First-principles data

Sn2SiO6 in P42/mnm, tetragonal by PBE -> K0 199 GPa
Fe(OH)3·H2O in Pc, monoclinic by r2SCAN+U+rVV10 -> heat of formation -1.22 eV per atom